DFT results

crystal & symmetry & functional & enthalpy of formation [eV atom⁻¹] \\
\hline
InMoN$_{2}$ & No. 12 & r2SCAN meta-GGA & -0.2 \\